Task: estimate the ωB97M-V/SMD//B3LYP-D4 result for the initial intermediate of Si-Sn bond oxidation by H2O2 in the SiGeSn cluster SiH2(OH)-SnH3 in water (3 further explicit waters, etchant at 1 mol/L, multistep oxidation; at this point: adduct).
Answer: Si-Sn Wiberg bond order (bond to the leaving group) 0.85, intrinsic atomic orbital partial charge on the central silicon atom 0.86 e and IAO partial charge of the leaving tin atom 0.36 e